formula & symmetry & case & theory & remark & result \\
\hline
bixbyite indium sesquioxide & - & selenium substitutional on oxygen, net spin 1 μB at charge +5 and 0 μB at charge +4 & r2SCAN & it has rearranged away from the named sites; one charge is never the lowest (negative U); an unsure charge correction; one charge would lose its carrier to a band; such energies were too low in their lab check & vertical emission energy if radiative (electron capture at charge +5) 1.33 eV \\
GaAs & F-43m & Bi on As's site at the As core of the 90° Shockley partial, Burgers vector 1/6⟨112⟩, line along ⟨110⟩, glide plane (111), core structure: glide set, with the double-period reconstruction, one defect per 16.0 Å of line & HSE06 on r²SCAN geometries & not checked against measurements & most stable charge state (at the core, Fermi level at mid-gap) 0.00 e; most stable charge state (in the bulk, Fermi level at mid-gap) 0.00 e; transition level above the bulk valence band (0/-3, at the core) 0.96 eV \\
β-Si3N4(0001) (NH2: 6.0 nm⁻², NH: 6.0 nm⁻²) & - & band of the antisymmetric Si-N stretch of N bonded to Hf and two Si (one mode per cell) at the reacting site after the step N-H* + N-Hf(NH2)3* → (N)2Hf(NH2)2* + NH3 (earlier: HfCl4 binds at N-H and loses Cl as HCl, then NH3 replaces the grafted group's Cl with NH2, releasing HCl (three times)), 1.5 nm² cell & PBEsol & such values missed their lab check in r2SCAN+rVV10; the product may have lower forms & harmonic wavenumber 1108 cm-1 \\
a free-standing (-111) film of 6 cation layers cut from monoclinic (P21/c) ZrO2 & - & with 2 H2O taken up on each face, doped with 2 La for Zr and 1 O vacancy per 44 Å² cell, dopants in the second cation layer & LDA on r²SCAN+rVV10 geometries & the same calculation in r2SCAN+rVV10 missed its lab check & segregation energy from the film's middle (negative if favorable) -0.253 eV per La \\
zinc-blende CdTe & F-43m & interstitial K, in the growth that favours it most, with chemical potentials relative to the elements of -1.55 eV for K & r²SCAN+rVV10 with HSE06 band edges + a hydrogenic model with r²SCAN's band mass & a lower state may be missing; not checked against measurements & formation energy with Fermi level at valence band top (charge 0) 1.59 eV \\
4H-carborundum & P63mc & fluorine substitutional on carbon paired with the silicon vacancy, 4H polytype, charge -3, on the Si site with 4 C at 1.88 to 1.89 Å and the C site with 4 Si at 1.88 to 1.90 Å, atom: C with 3 Si at 1.77 Å, 2.1 Å from the defect & r2SCAN & - & Bader charge of C (ground state) -2.63 e; change in the Bader charge of C (from the perfect crystal) 0.10 e \\
amorphous SiOCN (hydrogen content 11 at.%, cell composition Si40O40N18C10H14) & - & reaction Si-N + H2S → Si-SH + H-N of one molecule with one Si-N bond, at one 1.74 Å bond picked as typical, with the attacked Si bonded to 2 O and 2 N, and the leaving N to 3 Si at angles of 107° and 124° to the bond & rev-vdW-DF2 on r²SCAN+rVV10 geometries & the same calculation in r2SCAN+rVV10 missed its lab check on reaction energies; the glass is a bond-switching model & reaction energy (from the free gas and the empty glass, negative if favourable) 1.78 eV \\
w-aluminium nitride & - & tantalum substitutional on aluminum, charge +1, spin 1/2, about Cs symmetry, nucleus: Al with 4 N at 1.87 to 1.89 Å, 3.22 Å from the atom with the most spin, mean of 2 alike & HSE06 & - & quadrupole coupling eQVzz/h of ²⁷Al -3.00 MHz; field-gradient asymmetry η 0.83; net spin on the atom (in its Voronoi cell) 0.008 electrons; net s spin on the atom (in its PAW sphere) 0.001 electrons; net p spin on the atom (in its PAW sphere) 0.002 electrons; net d spin on the atom (in its PAW sphere) 0.001 electrons \\